gas-phase dissociation Ru(allyl)I(CO)⁻ → Ru(allyl)(CO) + I⁻
functional: ωB97M-V//ωB97X-D3(BJ)
remark: not checked against measurements
E_diss at 0 K: 1.77 eV

Si(111):H (1 H per top Si), etch step (*Si)GeBr3 + H2O(g) → *SiH + GeBr3(OH)(g) (H2O breaking the last Ge-Si back bond), 1.15 nm² cell
functional: transition-state theory on RPBE//r2SCAN+rVV10
remark: r2SCAN+rVV10 missed its lab check on barriers
log10 of the reaction rate per free site in s⁻¹ from the gas phase at 1 Torr and 25 °C: -32.3
log10 of the reaction rate per free site in s⁻¹ from the gas phase at 1 Torr and 250 °C: -17.4
log10 of the reaction rate per free site in s⁻¹ from the gas phase at 1 Torr and 600 °C: -9.3

CO₂(ads) on a-SiO₂, OH site density 4.1 /nm², coverage 0.69 per nm², intact
functional: r2SCAN+rVV10
remark: one small patch, and a learned potential made the glass; the surface is metastable, as it has a lower form; at best metastable, as a reacted form is lower in r2SCAN+rVV10
net atoms-in-molecules (Bader) charge on the adsorbate: 0.00 e
adsorption-induced vacuum level shift: 0.02 eV

Ir(acac)(CO)2 adsorbed on Si-terminated IrSi(011) (axes b < a < c), acac: acetylacetonate
functional: rev-vdW-DF2
remark: this method missed its lab check
energy of adsorption (negative = exothermic): -2.76 eV
ΔE_form (ref. Ir(s), CH₄(g), H₂O(g), H₂(g)): 6.98 eV

a-SiCN:H with 21 at.% H (modeled as Si₄₆N₃₂C₂₆H₂₈), one NO molecule, at one cell's bottleneck, in a ring of 9 Si, 4 C and 5 N atoms, centred 1.43 Å from the nearest atom of the undisturbed glass, closest contact N to H 1.84 Å
functional: r2SCAN+rVV10
remark: not checked against measurements; the glass is a bond-switching model; the search can miss sites where the gas takes an electron or reacts; for the intact gas, which may also react with the glass
permeation energy barrier ΔE_perm (top of the easiest pathway through the glass, with the free gas as zero): 1.82 eV
percolation barrier for diffusion through the glass, measured from the deepest site: 1.98 eV
ΔE_ZPE for the barrier to permeation: 0.06 eV

gaseous Al2(dmae)2(Me)4 in the saturated vapor over solid Al2(dmae)2(Me)4, molecular crystal, space group Pccn, 4 formula units per primitive cell, hypothetical packing copied from the In analogue
functional: r2SCAN+rVV10//rev-vdW-DF2
remark: the same calculation in rev-vdW-DF2 missed its lab check on differences between like compounds; melting and decomposition are ignored
mole fraction in the saturated vapor at a total pressure of 1 Torr: 1

Li2AuIn (F-43m)
functional: r2SCAN+SOC
remark: not checked against measurements
ρ₀ × λ, isotropic constant electron mean free path: 10.0 ×10⁻¹⁶ Ω m²

amorphous InGaZnO4 (cooled at 270 K/ps), H atom (neighbours Zn at 1.68 Å (which has 4 O), Zn at 1.70 Å (4 O); nearest O at 2.40 and 2.42 Å) at interstitial H (charge 0; as H on metal; nearest metals Zn at 1.7 Å, Zn at 1.7 Å, Zn at 2.6 Å, Zn at 2.7 Å and Zn at 3.0 Å)
functional: DFT (r2SCAN)
remark: a learned potential made the glass; this form is never the stable one in HSE06
¹H isotropic hyperfine coupling constant: 527 MHz
¹H hyperfine interaction along the principal axis of weakest coupling: 526 MHz
A_mid(¹H) (hyperfine principal value of intermediate magnitude): 527 MHz
principal ¹H hyperfine coupling constant of greatest magnitude: 528 MHz

gaseous RuCpCl⁻, anion of: chloro(cyclopentadienyl)ruthenium
functional: ωB97M-V//ωB97X-D3(BJ)
remark: a ground state's spin is unsure
ground-state multiplicity: 2

single gas-phase pair of neutral Zn and Nb atoms, lowest electronic state found, spin-unrestricted
functional: scalar-relativistic r2SCAN
N↑ − N↓ at 0.7 Å separation: 3
N↑ − N↓ at 0.8 Å separation: 3
N↑ − N↓ at 0.9 Å separation: 3
N↑ − N↓ at 1 Å separation: 3
N↑ − N↓ at 1.1 Å separation: 3
N↑ − N↓ at 1.2 Å separation: 3

loss of one H atom from adsorbed CH₃C(CH₃)NH to the surface, forming CH₃C(CH₃)N* and H*, on Al-terminated Al₃Ta(110)
functional: RPBE//rev-vdW-DF2
remark: a structure isn't fully relaxed; the program warned about an electronic state
energy barrier for the surface reaction from the adsorbed initial state: 1.22 eV
transition-state energy referenced to the vapor-phase reactant: 0.58 eV

the gas-phase dissociation SiMe2(OMe)⁻ → SiMe(OMe)⁻ + CH3
functional: ωB97M-V//ωB97X-D3(BJ)
remark: not checked against measurements
E_diss at 0 K: 3.11 eV

monoclinic O₂Zr, Mgᵢ
functional: hybrid DFT (HSE06)
remark: a lower state may be missing; a charge may not be stable; this method missed its lab check on levels
zero-phonon energy for hole capture at a centre of charge +1: 4.75 eV
lattice relaxation energy for hole capture by the +1 charge state: 0.93 eV
mean phonon energy Eph for capture of a hole by the +1 charge state: 69 meV
lower bound on the Huang–Rhys factor S for hole capture in charge state +1: 13.4
classical activation energy for non-radiative capture of a hole by the defect with charge +1: 3.93 eV
luminescence peak if a centre of charge +1 captures a hole radiatively: 3.82 eV

aqueous species LaCl(OH)(H₂O)₇⁺, capped square antiprismatic, singlet
functional: B3LYP-D4/C-PCM with no outer waters
max. harmonic vib. freq.: 3840 cm^-1

the reaction Rh(C2H4)2(acac)* + H* → Rh(C2H4)2* + Hacac* on Rh(111), Hacac: acetylacetone (enol), acac: acetylacetonate
functional: harmonic transition-state theory on RPBE//rev-vdW-DF2
remark: only an estimate, as no saddle converged
log10 of the site-normalized forward rate constant in s⁻¹ at unit coverages, 200 °C: 8.0
log10 of the site-normalized forward rate constant in s⁻¹ at unit coverages, 300 °C: 9.3
log10 of the site-normalized forward rate constant in s⁻¹ at unit coverages, 400 °C: 10.1
log10 of the reverse rate coefficient in s⁻¹ per surface site at 300 °C, for unit coverages of the reacting species: 7.6

wurtzite GaN (P63mc), Ga on N's site, net spin 0 μB at charge +4 and 1 μB at charge +3
functional: r2SCAN + one-dimensional multiphonon theory with HSE06 coupling
remark: one charge is never the lowest (negative U); other routes probably dominate; the repulsion is overstated; depends on where the coupling is taken; such values missed their lab check badly, and real capture can be far faster
σp(T = 300 K) for direct multiphonon capture of a hole at a defect of charge +3: 1.3e-22 cm²